Calculated properties

| Formula | Space group | Case | Theory | Remark | Result | lab value |
|---|---|---|---|---|---|---|
| half-Heusler ThPtSn | - | - | DFT (r2SCAN) | - | highest polar LO phonon frequency 143 cm-1 | - |
| tetragonal CaHI | P4/nmm, tetragonal | at T = 300 K | r2SCAN+rVV10 | - | median speed of the phonons responsible for heat conduction along the easiest heat-flow direction 1.8 km/s; median lifetime of phonons carrying heat along the best-conducting direction 16 ps | - |
| pyrochlore Tb2Sn2O7 | - | - | DFT (r2SCAN) | - | closest Sn–O contact distance 2.05 Å; closest Tb–O contact distance 2.26 Å | - |
| NaYO2 | C2/c | at 600 K | DFT (r2SCAN) | - | 3rd-order/2nd-order force ratio in percent for thermal displacements with classical statistics 21; % of heat-carrying phonon scattering from 4ph processes 26; wave-like tunneling share of κ_L in percent 24 | - |
| orthorhombic YNiO3 | Pnma, orthorhombic | - | r2SCAN+U | - | E_f -2.51 eV atom⁻¹ | - |
| orthorhombic Al5P3Se3 | Pmm2, orthorhombic | - | DFT (r2SCAN) | - | electronic dielectric constant 6.38; ε_ionic 2.47; RI 2.53; refractive index anisotropy (Δn) 0.003; below-gap reflectance 0.187; electronic polarizability 38.0 Å³ per formula unit | - |
| hexagonal NiO2 | P6_3mc, hexagonal | - | r2SCAN+U+rVV10 and r2SCAN+U | signs depend on the cell's orientation | piezoelectric matrix element e15 (stress-charge form) 0.10 C/m2; piezoelectric matrix element e31 (stress-charge form) 0.01 C/m2; piezoelectric matrix element e33 (stress-charge form) 0.00 C/m2 | - |
| fibrous red P | P-1 | - | r2SCAN+rVV10 | - | rms displacement u_rms of P along [100] at T = 298 K 0.135 Å; root-mean-square displacement of phosphorus atoms along b at 298 K 0.116 Å; root mean square atomic displacement (P, ∥ c, 298 K) 0.132 Å | - |
| MgZnNiTi3O9 | P3 | at 600 K | r2SCAN+U | - | lattice thermal conductivity along the a axis within a single 100 nm grain 2.9 W/m·K; phonon thermal conductivity in the b direction inside one 100 nm grain 2.9 W/m·K; single-grain lattice thermal conductivity κ_l (c axis, 100 nm grain) 2.6 W/m·K | - |
| orthorhombic Zn(NH3)CO3 | Pna2_1, orthorhombic | - | hybrid DFT (HSE06) | - | electronic dielectric constant 2.37; RI 1.54; refractive index anisotropy (Δn) 0.081; below-gap reflectance 0.045; electronic polarizability 6.83 Å³ per formula unit | - |
| orthorhombic K2PtTe2 | Immm, orthorhombic | - | r2SCAN with spin–orbit coupling | The undoped crystal's own electrons and holes change the coefficient by 10 μV/K or more up to 10¹⁹ per cm³ at 900 K, and the second set's often at heavier doping and lower temperature too. Those values, of which some even have their sign reversed, hang on the gap, and on giving electrons and holes the same relaxation time. r2SCAN usually makes a gap too narrow. HSE06 gives these bands a gap of 1.39 eV | ratio of a-axis electrical conductivity to relaxation time at 600 K without doping 0.0029 ×10¹⁸ per Ω m s; ratio of a-axis electrical conductivity to relaxation time at 900 K without doping 0.13 ×10¹⁸ per Ω m s; σ_b/τ (undoped, 600 K) 0.0021 ×10¹⁸ per Ω m s; σ_b/τ (undoped, 900 K) 0.090 ×10¹⁸ per Ω m s; undoped conductivity σ along lattice vector c divided by scattering time τ at 600 K 8e-05 ×10¹⁸ per Ω m s; undoped conductivity σ along lattice vector c divided by scattering time τ at 900 K 0.0025 ×10¹⁸ per Ω m s | - |
| YbMg2Sb2 | P-3m1 | electrons | HSE06 with spin–orbit coupling | - | S (300 K, doping 1e+18 cm⁻³) -467 μV K⁻¹; S (300 K, doping 1e+19 cm⁻³) -273 μV K⁻¹; S (300 K, doping 1e+20 cm⁻³) -109 μV K⁻¹; S (300 K, doping 1e+21 cm⁻³) -30 μV K⁻¹ | - |
| Ba3MgTa2O9 | P-3m1 | at 600 K | DFT (r2SCAN) | - | median heat-carrier MFP 12 nm; median group velocity v_g of the heat carriers 2.8 km/s; κ-weighted median phonon relaxation time 4.6 ps | - |
| cubic TiAuIn | F-43m, cubic | - | DFT (r2SCAN) | - | ν of the strongest IR band 198 cm-1; maximum IR mode intensity 533 km/mol; infrared intensity sum 603 km/mol; highest polar LO phonon frequency 213 cm-1 | - |
| rutile MgF2 | - | - | DFT (r2SCAN) | - | wavenumber of the most intense Raman band 413 cm-1; area percentage of the strongest Raman peak 69; scattering efficiency per unit path length and solid angle of the strongest Raman peak 0.41 ×10⁻⁹ per cm per sr; spectrally integrated Raman efficiency (all bands) 0.6 ×10⁻⁹ per cm per sr; Tr(ε_∞)/3 1.95 | electronic permittivity 1.9 (rutile) |
| tetragonal Ag2WS4 | P-42m, tetragonal | - | r2SCAN+rVV10 | - | average second-order on-site IFC of Ag atoms 72 N/m; average second-order on-site IFC of W atoms 487 N/m; average second-order on-site IFC of S atoms 161 N/m | - |
| Na2Te2O7 | Imma | electrons | r2SCAN with spin–orbit coupling | - | max. power factor/τ (T = 300 K) 2.8 ×10¹⁰ W/(m K² s); max. power factor/τ (T = 600 K) 7.6 ×10¹⁰ W/(m K² s); max. power factor/τ (T = 900 K) 14 ×10¹⁰ W/(m K² s) | - |
| tetragonal Cu2WTe4 | P-42m, tetragonal | - | r2SCAN and r2SCAN+rVV10 | - | electronic dielectric constant 9.19; ε_ionic 0.71; RI 3.03; refractive index anisotropy (Δn) 0.337; below-gap reflectance 0.254; electronic polarizability 34.6 Å³ per formula unit | - |
| monoclinic MgZrSe3 | P2_1/m, monoclinic | - | r2SCAN+rVV10 | - | average second-order on-site IFC of Mg atoms 72 N/m; average second-order on-site IFC of Zr atoms 150 N/m; average second-order on-site IFC of Se atoms 108 N/m | - |
| tetragonal Mg3CdTe4 | P-4m2, tetragonal | - | r2SCAN+rVV10 | - | mass-specific isochoric heat capacity at 298 K 0.272 J/g·K | - |
| tetragonal HfZr2Pd4Sb4 | I-42m, tetragonal | at T = 300 K | DFT (r2SCAN) | - | κ_ph ∥ a 7.1 W/m·K; b-direction phonon thermal conductivity k_ph 7.1 W/m·K; lattice thermal conductivity along [001] 7.3 W/m·K | - |
| orthorhombic SbSeI | Pnma, orthorhombic | - | r2SCAN and r2SCAN+rVV10 | - | highest polar LO phonon frequency 223 cm-1 | - |
| monoclinic LaY3O6 | C2, monoclinic | - | DFT (r2SCAN) | signs depend on the cell's orientation | Pockels coefficient r12 0.03 pm/V; Pockels coefficient r63 0.02 pm/V | - |
| rhombohedral Ca2YBiO6 | R3, rhombohedral | - | DFT (r2SCAN) | - | largest electro-optic tensor element r_ij 3.45 pm/V; maximum n³r 29.5 pm/V; largest n³r divided by the dielectric constant along the field 2.19 pm/V | - |